Simulation summary

When orthorhombic MnPt₄Li₃ [Pmmm] is calculated with DFT (PBEsol), the aggregate compressional wave velocity VP is 3.864 km s⁻¹, the isotropic aggregate VS is 2.029 km s⁻¹ and the elastic Debye temperature θD is 284.8 K.

When monoclinic Sc₅S₆ [C2/m] is calculated with r2SCAN meta-GGA, the average volume per atom is 19 Å3/atom.

When orthorhombic Y₄SnPTe₂ [Imma] (ordered C2/m structure with 46% unlike-atom pairs) is calculated with DFT (PBEsol), the average volume per atom is 27 Å3/atom.

When rhombohedral Li₃WO₃H₃ [R3] is calculated with vdW-DF, the C33 is 68.32 GPa, the C44 is 11.10 GPa, the Poisson's ratio (Voigt–Reuss–Hill average) is 0.317, the aggregate compressional wave velocity VP is 4.149 km s⁻¹, the isotropic aggregate VS is 2.146 km s⁻¹ and the elastic Debye temperature θD is 324.6 K.